Q: What does PET-OMat-S (machine-learned potential) give for TbAg₂Ga [Fm3̄m, #225] (-2.4% uniaxial deformation along [001], cell otherwise fixed)?
A: The elastic strain energy is 3.127 meV/atom and the uniaxial stress (tension positive) is -2.167 GPa.

Task: estimate the PBE result for anhydrous beryllium sulfate [F4̄3m, #216].
Answer: ΔEf -1.75 eV atom⁻¹
In the lab, BeSO4 (I-4) shows a formation enthalpy of -286 kcal/mol (298 K).

Task: estimate the PW91 result for CdMnTe₂ [Cm, #8] (uniaxial strain ε = -1.5% along [010]).
Answer: magnetization M 0.00 μB/atom

Q: What does PBE give for Sc₅In₂N₇ [I4/mmm, #139] (+2% (110) biaxial strain)?
A: The mean atomic volume is 12.3 Å^3/atom.

Task: estimate the r2SCAN result for ZrSiC2 [P63mc] (-1.5% uniaxial strain along [0001]).
Answer: calculated lowest direct bandgap 1.212 eV

Q: What does PET-OMat-S+D3(BJ) (machine-learned potential) give for ScSbSTe₂ [R3m, #160]?
A: The second-order elastic constant C44 is 26.82 GPa and the ν_VRH is 0.244.

Task: estimate the MACE-MPA-0+D3(BJ) (machine-learned potential) result for aurous chloride [P6₃mc, #186].
Answer: mean atomic volume 23.4 Å^3/atom

Q: What does RPBE give for Sr₂TiSnO₆ [P4mm, #99]?
A: The hole effective mass mh* harmonically averaged over directions is 1.099 m_0.

Task: estimate the PBE result for TaNb₂CP₂ [Cm, #8].
Answer: DOS within ~0.2 eV of EF 0.617 states/eV per atom

Q: What does PBE give for HoCo₄Sb₁₂ [Im3̄, #204]?
A: The mean atomic volume is 22.9 Å^3/atom.

Q: What does rev-vdW-DF2 give for SeI [Aea2, #41]?
A: The mean atomic volume is 33.0 Å^3/atom.

Q: What does LDA give for Au₂In [P6₃/mmc, #194]?
A: The DOS within ~0.2 eV of EF is 0.249 states/eV per atom.